Simulation summary

As measured, ZnO (P63mc) has a shear modulus of 45.6 GPa (ceramic, pore-free) and a Young's modulus of 129 GPa (approximate, value used for microwire). r2SCAN+U predicts that wurtzite zinc oxide has a shear modulus of 42 GPa and a Young's modulus of 115 GPa.
r2SCAN gives the (10$\bar{1}$0) face of YCo$_{3}$Ni$_{2}$ (P6/mmm, hexagonal) a surface energy of 2.0 J/m2.
r2SCAN gives Gd$_{2}$PdAl$_{3}$ (P2$_{1}$/m, monoclinic) a density of 6.60 g/cm³, an energy above competing phases of 44 meV/atom, a cohesive energy of 4.49 eV/atom and a states at Fermi level of 0.51 per eV per atom.
r2SCAN+U gives CuTi$_{5}$Nb$_{18}$O$_{36}$ (P1, triclinic) (remark: the magnetic order is undecided) a magnetic moment of 0.0 μB/atom.
Experiment gives Fe23B6 (Fm-3m) a saturation magnetisation of 1.7 T (298 K). r2SCAN predicts that Cr23C6-type Fe23B6 (Fm-3m) has a largest atomic moment of 3.08 μB, a magnetisation of 2.21 T, a size of the spin polarisation at Fermi level of 40 % and a lead of parallel spins over the best other order of 51 meV per magnetic atom.
r2SCAN predicts that Hf$_{4}$N (Cmce, orthorhombic) has a density of 13.05 g/cm³, an energy above competing phases of 4 meV/atom, a cohesive energy of 6.89 eV/atom and a states at Fermi level of 0.44 per eV per atom.
r2SCAN+rVV10 predicts that NaHgI$_{3}$ (C2/c, monoclinic) has a calculated band gap of 1.9 eV.
r2SCAN+U gives Y$_{7}$ScCr$_{8}$Te$_{8}$O$_{48}$ (P$\bar{1}$, triclinic) a shear modulus of 81 GPa and a Young's modulus of 208 GPa.